| Crystal | Symmetry | System | Theory | Remark | True stress in tension at 27.5% strain [GPa] | True stress in tension at 30% strain [GPa] | True stress in tension at 32.5% strain [GPa] | True stress in tension at 35% strain [GPa] | True stress in tension at 37.5% strain [GPa] | True stress in tension at 40% strain [GPa] |
|---|---|---|---|---|---|---|---|---|---|---|
| CoAl | Pm-3m | in tension along [100], other stresses relaxed | RPBE | past the first instability in r2SCAN | 20.3 | 22.3 | 24.6 | 26.9 | 29.2 | 31.4 |